First-principles data

## HCl on W(110) precovered with 0.5 ML O in threefold hollow sites, (2×1) cell, molecularly adsorbed at 0.88 per nm²
r2SCAN+rVV10 results
remark: at best metastable, as a reacted form is lower in r2SCAN+rVV10
shortest bond from adsorbate Cl to surface W: 3.22 Å
shortest hydrogen bond (Cl-H···O, from the adsorbate's H to the acceptor): 1.92 Å
largest change in Cl-H bond length on adsorption: 0.022 Å